Calculated properties

Q: What does DFT-HSE06 give for the Ti–Al complex (Ti_Hf–Al_Zr) in HZO [#7] (polar orthorhombic phase, Hf and Zr in alternate (001) planes, charge 0, spin 1/2, about C1 symmetry, nucleus: Al with 6 O at 1.92 to 1.98 Å, part of the defect, 1.97 Å from the atom with the most spin) (remark: a lower, rearranged state exists; the isotropic part lacks core polarization)?
A: The ²⁷Al principal hyperfine constant Aii (smallest in magnitude) is -21.2 MHz, the ²⁷Al principal hyperfine constant Aii (middle in magnitude) is -23.9 MHz and the largest-magnitude principal component of A(²⁷Al) is -24.3 MHz.

Task: estimate the optB88-vdW//rev-vdW-DF2 result for the reaction Ni(dmap)2* → Ni(CH3N(CH3)CH2C(CH3)O)(dmap)* + H* on Ni/Si-terminated NiSi(111) precovered with 2.6 Si per nm² (1.54 nm² cell, dmap: 1-dimethylamino-2-propoxide) (remark: the same calculation in rev-vdW-DF2 missed its lab check on clean surfaces' barriers; the barrier may be too high, as the path starts above the reactants' lowest state; the clean surface was searched harder than the layer; it binds differently on the clean surface).
Answer: transition-state destabilization relative to the clean surface, both energies referenced to the gas (positive = less stable) 1.90 eV

Q: What does r2SCAN+rVV10 give for HCl adsorbed at 3.1 nm⁻² on hydroxylated bixbyite Y₂O₃(111) bearing 3.1 bridge-bonded OH per nm² (1.94 nm² supercell) (remark: a rebuilt layer, which a real surface needn't reach)?
A: The valence band maximum of the slab's upper half relative to vacuum is -6.12 eV and the local LUMO energy in the slab's upper half (vacuum level as zero) is -1.75 eV.

Task: estimate the harmonic transition-state theory on optB88-vdW//rev-vdW-DF2 result for the elementary step SiCl₂F₂* → SiCl₂F* + F* on RuSi(110) (CsCl structure, Ru/Si termination) precovered with 12.3 F nm⁻² (supercell area of 0.97 nm²) (remark: the same calculation in rev-vdW-DF2 missed its lab check on clean surfaces' barriers; the surface itself rearranges; the layer rearranges into a lower form than its reference; the layer has a lower arrangement that the search missed; counts from the reactant's rearranged layer; may include a further rebuilding of the surface; only an estimate, as no saddle converged).
Answer: log₁₀ of the forward rate constant kf (s⁻¹) at 200 °C -13.8, log₁₀ of the forward rate constant kf (s⁻¹) at 300 °C -9.5 and log₁₀ of the forward rate constant kf (s⁻¹) at 400 °C -6.5

Task: estimate the PBEsol on HSE06 geometries result for the Zr–Hf complex (Zr_La–Hf_La) in A-lanthanum oxide (+1 charge state, S = 1/2, symmetry close to Cs) (remark: this charge is never the stable one).
Answer: total net spin on hafnium atoms 0.01 electrons, total net spin on lanthanum atoms 0.42 electrons, total net spin on oxygen atoms 0.42 electrons and total net spin on zirconium atoms 0.16 electrons

Task: estimate the harmonic transition-state theory on r2SCAN+rVV10//rev-vdW-DF2 result for the reaction Ru(cymene)(chd)* → Ru(chd)* + cymene* on Ru(0001) precovered with 5.0 H per nm² (1.59 nm² cell, chd: 1,3-cyclohexadiene, cymene: p-cymene) (remark: the same calculation in rev-vdW-DF2 missed its lab check on clean surfaces' barriers; the search may have missed a lower arrangement of the layer; any barrier to entering the layer is left out; DFT didn't follow the whole path; may be too fast, as any rise to the separated fragments isn't counted).
Answer: log10 of the reactive sticking coefficient at 300 °C, neglecting site blocking by the layer 0.0

Q: What does DFT-r2SCAN give for O-vacancy defect near the interface of an amorphous ZrO₂ film on amorphous SiO₂ (d = 2.7 Å from interface 2 into a-SiO₂, local coordination 2 × Si, EF = EV (a-ZrO₂), μ ref. O₂ molecule) (remark: one site in one model; not checked against measurements)?
A: The formation energy for a defect charge of 0 is 5.86 eV.

Task: estimate the HSE06 ΔSCF on r2SCAN geometries result for a Ga atom (with a share of the trapped electrons; neighbours O at 1.87, 1.92 and 1.95 Å; nearest metal Ga at 2.49 Å; 3.81 Å from the defect) at interstitial H (charge -1; as a hydroxyl; nearest metals Ga at 2.4 Å, In at 2.6 Å, Ga at 2.7 Å, Ga at 2.8 Å and Ga at 3.1 Å) in a-InGaO (In:Ga = 1:2) (remark: not checked against measurements; a learned potential made the glass; metals trap two of the electrons, and in HSE06 such forms are almost never as stable as charge +1; includes a lasting rearrangement of the glass; without the cell's charged background, about 0.2 eV higher per unit of positive charge).
Answer: Ga 2p binding energy relative to the average for gallium in the defect-free film -0.49 eV

Q: What does LC-ωPBE-D3(BJ)/SMD//B3LYP-D4 give for the aqueous cleavage of the In-N bond of In(OH)F(H2O)-NHIn(OH)2(H2O) (a cluster model of InN) by acid hydrolysis with H3O⁺ (3 further explicit waters, etchant at 1 mol/L, hydrolysis) (remark: this method missed its lab check; the change with temperature is unreliable; the metal has fewer neighbors than in many solids, so may react far more easily than its film; the metal may hold too few waters; ωB97M-V's barriers on metals are below measured ones; forms with a further bridge, which can be much lower, were left out)?
A: The log10 of the per-bond transition state theory rate in s⁻¹ at 80 °C in 1 M etchant is 1.0 and the log10 of the per-bond transition state theory rate in s⁻¹ at 160 °C in 1 M etchant is 3.0.

Task: estimate the harmonic transition-state theory on RPBE//rev-vdW-DF2 result for H loss from cyclo[C(CH₃)CH₂CH₂CH₂CH]* to the surface, giving cyclo[C(CH₃)CH₂CH₂CHCH]* + H*, on Ir(100).
Answer: log₁₀ of the forward rate constant kf (s⁻¹) at 200 °C 8.8, log₁₀ of the forward rate constant kf (s⁻¹) at 300 °C 9.5, log₁₀ of the forward rate constant kf (s⁻¹) at 400 °C 10.1, 300 °C reverse rate constant per site at unit coverages, log10(k/s⁻¹) 6.1 and common logarithm of the reaction probability per molecule striking the surface from the gas at 300 °C -6.8

Task: estimate the B3LYP-D4/C-PCM result for the first transition state in the aqueous cleavage of the Mo-O bond of MoO2(OH)-OMoO2OH (a cluster model of MoO3) by NH2OH (by its O) (3 further explicit waters, etchant at 1 mol/L, a path on which the metal first binds the new group; at this point: Mo-O forms and H transfer).
Answer: modulus of the imaginary frequency ωi 464 cm⁻¹

Q: What does ωB97X-D3(BJ) give for gaseous Nb(iPr)Cl4⁻ (doublet, anion of: tetrachloro(isopropyl)niobium)?
A: The minimum stockholder (Hirshfeld) spin population at an individual Cl atom is 0.00 and the maximum Hirshfeld spin population on a single Cl atom is 0.06.

Task: estimate the r2SCAN ΔSCF result for the B–As complex (B_Ga–As_N) in gallium nitride (charge +2, atom: As with 1 N at 2.10 Å, 1 B at 2.16 Å and 3 Ga at 2.30 to 2.49 Å, part of the defect) (remark: such values missed their lab check).
Answer: As 3d BE shift referenced to the arsenic-on-gallium defect with charge +2 -3.02 eV, initial-state contribution to the As 3d core-level shift relative to substitutional As on the Ga site in charge state +2 -2.90 eV and As 3d XPS shift due to final-state effects (referenced to arsenic substituting for gallium in the +2 charge state) -0.12 eV

Q: What does binary-encounter-Bethe (BEB) theory on G0W0 levels//ωB97X-D3(BJ) give for gaseous IO2 (name: iodine dioxide) (remark: not checked against measurements)?
A: The electron energy at the ionization cross section maximum is 82 eV.

Task: estimate the DFT-r2SCAN result for the 16 O atoms (those within 4 Å of the defect) at an O vacancy with one H 2.1 Å away (charge -1; as H on metal; the missing O was bonded to 3 In and 1 Zn; the metals nearest to the vacant site are Zn at 1.7 Å, In at 1.7 Å, In at 2.1 Å, In at 2.6 Å and Zn at 3.6 Å) in amorphous In-Ga-Zn oxide (In:Ga:Zn = 2:1:2) (remark: not checked against measurements; a learned potential made the glass; it may ionize in a larger cell; metals trap two of the electrons, and in HSE06 such forms are almost never as stable as charge +1; without the cell's charged background, about 0.2 eV higher per unit of positive charge).
Answer: average O 1s XPS binding-energy shift (initial-state approximation, referenced to the same atoms without the defect) -0.09 eV

Task: estimate the DFT-r2SCAN result for vacancy-compensated N-doped tetragonal Hf₀.₅Zr₀.₅O₂ (P42/nmc), with N on 3.12% of anion sites and vacancies on 1.56% of O sites (+2% biaxial strain relative to the polar phase's (111) plane, lowest-energy orientation for this phase, one Hf₁₆Zr₁₆O₆₁N₂ SQS cell) (remark: not checked against measurements; the tetragonal cell is distorted, and is tetragonal only on average).
Answer: average ion-clamped dielectric constant ε∞ 4.94